With DFT (PBEsol), we obtain for hafnium niobium nitride (Hf3NbN4) in I4/mmm a shear modulus of 162 GPa and an E of 411 GPa.